First-principles data

formula & symmetry & case & functional & remark & result \\
\hline
Hf1 Nb8 Ti1 & Cmmm, orthorhombic & (010)-plane biaxial strain: +4.5% & HSE06 hybrid DFT & - & density of states within about 0.2 eV of the Fermi level 1.084 states/eV per atom \\
Au1 Sb1 Sn1 & Pmn2₁, orthorhombic & - & MS-PBEl & - & density of states within about 0.2 eV of the Fermi level 0.375 states/eV per atom \\
Al1 Ir1 Nb1 Ti1 & F4̄3m, cubic & - & HISS & not the ground state & density of states within about 0.2 eV of the Fermi level 0.029 states/eV per atom; spin polarisation near the Fermi level 95.95 %; largest spin moment on one atom 1.853 μB \\
Au1 N1 Ti3 & Pm3̄m, cubic & (001)-plane biaxial strain: +1% & HISS & doubtful: the cells may be in different spin or electronic states, so their differences needn't come from the stated change & density of states within about 0.2 eV of the Fermi level 0.232 states/eV per atom; spin polarisation near the Fermi level 9.67 %; largest spin moment on one atom 0.661 μB; energy relative to the unstrained cell -35.69 meV/atom \\
MnSF & P3m1 & - & HSE06 hybrid DFT & not the ground state & density of states within about 0.2 eV of the Fermi level 0.216 states/eV per atom; spin polarisation near the Fermi level 100 %; largest spin moment on one atom 4.088 μB \\
Al3 Hf2 Mn1 Ti1 & P6mm, hexagonal & +2% uniaxial deformation along [112̄0] & DFT (PBEsol) & - & density of states within about 0.2 eV of the Fermi level 0.766 states/eV per atom; spin polarisation near the Fermi level 32.75 %; largest spin moment on one atom 1.605 μB; energy relative to the unstrained cell 3.651 meV/atom; uniaxial stress, positive in tension 3.358 GPa \\
Nb2GaC MAX phase & P63/mmc & +1.2% biaxial strain in the (11-20) plane & r²SCAN+D3(BJ)-ATM & - & density of states within about 0.2 eV of the Fermi level 0.419 states/eV per atom; energy relative to the unstrained cell 4.515 meV/atom; mean in-plane stress, positive in tension 4.246 GPa \\
As2 W1 & C2/m, monoclinic & - & MS-B86bl & - & density of states within about 0.2 eV of the Fermi level 0.367 states/eV per atom \\
Hf1 Sb1 Ti1 & I4/mmm, tetragonal & - & HSE03 & - & density of states within about 0.2 eV of the Fermi level 0.769 states/eV per atom \\
Mg2Hf2Zr & I4/mmm & - & DFT (PBEsol) & - & density of states within about 0.2 eV of the Fermi level 0.679 states/eV per atom; shear modulus (Hill average) 42.11 GPa; Young's modulus (Hill average) 105.5 GPa; elastic constant C11 149.8 GPa; elastic constant C12 20.77 GPa; elastic constant C13 56.20 GPa \\
cubic BaFeO3 & Pm-3m & - & HISS & - & density of states within about 0.2 eV of the Fermi level 0.086 states/eV per atom; spin polarisation near the Fermi level 100 %; largest spin moment on one atom 3.851 μB \\
Ba2 La1 O6 Zr1 & C2/m, monoclinic & - & optB86b-vdW & - & density of states within about 0.2 eV of the Fermi level 1.077 states/eV per atom \\
Ca4 Ni1 & Pm3̄m, cubic & - & SCAN+rVV10 & - & density of states within about 0.2 eV of the Fermi level 0.669 states/eV per atom \\
L12 TiAl₃ & Pm3̄m, cubic & +0.5% uniaxial deformation along [110] & HSE12s & - & density of states within about 0.2 eV of the Fermi level 0.497 states/eV per atom; mean Fermi velocity 5.837 10⁵ m/s; energy relative to the unstrained cell 0.209 meV/atom; uniaxial stress, positive in tension 0.916 GPa \\
Bi1 In4 Sb3 & I4mm, tetragonal & at 1.5 gigapascals & r²SCAN-L & - & density of states within about 0.2 eV of the Fermi level 0.290 states/eV per atom \\
Ca2CuIn & P4/mmm & - & HSEsol & - & density of states within about 0.2 eV of the Fermi level 0.577 states/eV per atom \\
Ir1 Ni2 Pd1 Si2 & P4mm, tetragonal & - & DFT-LDA & - & density of states within about 0.2 eV of the Fermi level 0.345 states/eV per atom \\
Ag1 Co1 In1 Pd1 & Pmmm, orthorhombic & at the lattice parameters of PtPdAgIn & DFT (PBEsol) & - & density of states within about 0.2 eV of the Fermi level 1.028 states/eV per atom; mean Fermi velocity 1.825 10⁵ m/s; spin polarisation near the Fermi level -71.48 %; largest spin moment on one atom 1.391 μB \\
TiSnPtSe6 & P3m1 & +3.6% biaxial strain in the (0001) plane & optB88-vdW & - & density of states within about 0.2 eV of the Fermi level 0.363 states/eV per atom; energy relative to the unstrained cell 22.75 meV/atom; mean in-plane stress, positive in tension 4.117 GPa \\
Cu3 Ir2 Pt1 & P6̄m2, hexagonal & at the lattice parameters of PtNi₂Cu₃ & DFT (PBEsol) & - & density of states within about 0.2 eV of the Fermi level 0.976 states/eV per atom \\
Al3 Cu1 Pt1 Rh1 & Pmm2, orthorhombic & at the lattice parameters of PtAgCuAl₃ & HSE06 hybrid DFT & - & density of states within about 0.2 eV of the Fermi level 0.386 states/eV per atom \\
Bi1 In4 & P3̄m1, trigonal & - & HSE06 hybrid DFT & - & density of states within about 0.2 eV of the Fermi level 0.377 states/eV per atom \\
Al3 Cu4 Ti1 & I4/mmm, tetragonal & - & r²SCAN+SOC & - & density of states within about 0.2 eV of the Fermi level 0.502 states/eV per atom \\
Pd1 Sc1 Sn1 & F4̄3m, cubic & - & r2SCAN meta-GGA & - & density of states within about 0.2 eV of the Fermi level 0.862 states/eV per atom; mean Fermi velocity 3.722 10⁵ m/s; shear modulus (Hill average) 35.72 GPa; Young's modulus (Hill average) 96.07 GPa; elastic constant C11 154.6 GPa; elastic constant C12 77.27 GPa \\